Simulation summary

crystal; case; method; calculated energy band gap [eV]
WSeTe; nanosheet, in-plane εxx = εyy = +3%; GGA-PBE; 0.9